DFT results

[r²SCAN] a-In–Ga–Zn–O with cation ratio In:Ga:Zn = 4:1:1, O atom (bonded to 2 In, 1 Ga and 1 Zn; 3.44 Å from the defect) at an O vacancy with one H 3.2 Å away (charge -1; as H on metal; the missing O was bonded to 2 In, 1 Ga and 1 Zn; the metals nearest to the vacant site are Ga at 1.5 Å, In at 1.9 Å, In at 2.1 Å, Ga at 3.7 Å and In at 3.8 Å) (remark: such values missed their lab check; a learned potential made the glass; it may ionize in a larger cell; metals trap two of the electrons, and in HSE06 such forms are almost never as stable as charge +1; includes a lasting rearrangement of the glass): nuclear quadrupole coupling constant C_Q of ¹⁷O = -1.84 MHz, asymmetry parameter η of the electric field gradient tensor = 0.83
[PBEsol (partly with r²SCAN force constants) + T-matrix and Boltzmann transport] cubic boron phosphide, La substituting for B, charge +1, 1 unpaired electron, La relaxed off the site, no free-carrier scattering, 1e20 defects/cm³, 300 K, relaxation-time approximation (remark: the same calculation in r2SCAN missed its lab check on dopants that give free carriers; leaves out scattering by the defect's spin or reorientation; rough, as its electronic state depends on the k-points; sensitive to a small gap between the defect's levels): phonon frequency at 50% cumulative lattice thermal conductivity = 5.9 THz, cutoff phonon mean free path for 50% accumulation of κ_lat = 61 nm
[r²SCAN] Ru2Al3 (#139), free-standing 1.86 nm thick (101) film, 31 atomic layers, both faces Al-terminated and cut 0.58 Å above the next Al layer: Fermi-level DOS per atom = 0.308 states/(eV atom)
[ωB97M-V/SMD//B3LYP-D4] attack of water on SiF3-OZr(OH)3 (a cluster representing zirconium silicate) that breaks the Si–O bond in aqueous solution, 3 further explicit waters, in pure water, associative path (remark: this method missed its lab check; includes the metal's uptake of water; the metal may hold too few waters; forms with a further bridge, which can be much lower, were left out): Gibbs energy of the third reaction intermediate (adduct) minus the summed Gibbs energies of the individual reactants at 25 °C = -30.5 kJ/mol, G(INT4, adduct) − G(separated reactants) at 25 °C = -23.0 kJ/mol, free-energy difference at 25 °C (fifth transition state, with Si–O cleavage, minus separated reactants) = -6.3 kJ/mol, product-complex free energy at 25 °C, referenced to the free reactants = -44.7 kJ/mol